DFT results

Au4 Sc5 Zr1 (space group P4/mmm, tetragonal) was studied in r²SCAN, where its density of states within about 0.4 eV of the Fermi energy equals 0.850 states/eV per atom.
Within r²SCAN, SrPd2SnAs (space group P4/nmm) is found to have a density of states within about 0.4 eV of the Fermi energy of 0.449 states/eV per atom.
Within rMS-RPBEl, Hf2 Si1 (space group I4/mcm, tetragonal) is found to have a density of states within about 0.4 eV of the Fermi energy of 0.447 states/eV per atom.
Sc16SeS (space group P-62m) was studied in BEEF-vdW, where its density of states within about 0.4 eV of the Fermi energy equals 1.214 states/eV per atom.
Within GGA-PBEsol, a neutral Rh-site vacancy (V<sub>Rh</sub>) in Ge2 Ir1 Rh1 Sr1 (space group I-4m2, tetragonal) (25-atom host supercell) is found to have a density of states within about 0.4 eV of the Fermi energy of 0.354 states/eV per atom.
C1 Cr1 N1 Ti1 (space group P-1, triclinic) was studied in r²SCAN-L, where its density of states within about 0.4 eV of the Fermi energy equals 0.330 states/eV per atom and its largest atomic spin magnetic moment equals 2.219 Bohr magnetons.
Within GGA-PBEsol, a neutral Al-site vacancy (V<sub>Al</sub>) (site 1 of 4) in Al4 In2 N3 P3 (space group P1, triclinic) (24-atom host supercell) is found to have a density of states within about 0.4 eV of the Fermi energy of 0.134 states/eV per atom.
Within GGA-PBEsol, NbB2 (space group P63/mmc) is found to have a density of states within about 0.4 eV of the Fermi energy of 0.125 states/eV per atom.